First-principles data

According to LAK, the (010) MgCaF4 surface (Cmmm) (14.3 Å film) has a calculated band gap of 6.24 eV. At the GGA-PBEsol level, the (11-20) PbGe3 surface (P3m1) (4.2 Å film) shows an E_vac − E_CBM of 4.30 eV. According to GGA-PBE, As substituting for O (site 1 of 6) in LaGd3O6 (Pm) (1 in 18) has an energy of substitution of 5.87 eV. At the GGA-PBEsol level, AlZr2N MAX phase shows a unit-cell parameter a of 3.223 Å and a cell parameter along the c axis of 14.32 Å. According to GGA-PBE, a neutral N vacancy (next to 3 Ti and 3 Zr) in CrTiZrN3 (P3m1) (24-atom cell) has a mean outward NN displacement Δr around the defect of 0.052 Å and a largest displacement of a host atom of 0.083 Å. At the r²SCAN level, a Sc dopant on a Hf site (ScHf) in SnHf2GeO8 (Immm) (1 in 6) shows a unit-cell parameter a of 6.240 Å, a b lattice parameter of 6.645 Å, a cell parameter along the c axis of 6.714 Å, a ⟨d⟩ from the doped site to its 6 NNs of 2.098 Å and a relative change in volume per atom of 0.169 %. According to vdW-DF2, a neutral W monovacancy (VW) in ordered W0.5Mo0.5Se2 (Pmmn) (24-atom cell, from the pure elements) (remark: doubtful: it includes the strain energy of another functional's geometry) has an energy of formation of 3.11 eV. At the MACE-MPA-0 (machine-learned potential) level, SnZr2Hf3O2 (C2) shows a Debye temperature (elastic) of 298.7 K. At the GGA-PBEsol level, the (101) Mn2CsP2 surface (I4/mmm) (10.9 Å film) shows a density of states N(E) averaged over approximately EF ± 0.2 eV of 0.607 states/eV per atom, an electron spin polarization in an energy window around EF of -40.10 % and a maximum local spin moment of 2.923 Bohr magnetons. At the DFT-LDA level, As substituting for Ge (site 3 of 6) in SiGe (Cm) (1 in 18) (remark: doubtful: it includes the strain energy of another functional's geometry) shows an energy of substitution of 0.31 eV. At the PBE0 level, the (010) ordered In0.5Sc0.5N surface (Cm) (8.9 Å film) shows a calculated band gap of 2.93 eV. At the EAM (force field) level, beta-AlCo shows a V/N of 13.1 Å^3/atom. According to DFT-LDA, the (11-20) GaInPAs surface (R3m) (8.1 Å film) has a surface energy σ of 0.65 J/m^2. At the DFT-LDA level, an isolated sheet of 3R-MoSSe (R3m) (1 layer) (remark: doubtful) shows an IP of 5.36 eV. At the GGA-PBEsol level, the (11-20) alpha-AlNaO2 surface (R-3m) (5.7 Å film) shows a surface energy σ of 1.37 J/m^2. According to GGA-PBE, Pd substituting for Ag in Ag (Fm-3m) (12.5% Pd) (remark: doubtful) has a density of states N(E) averaged over approximately EF ± 0.4 eV of 0.275 states/eV per atom.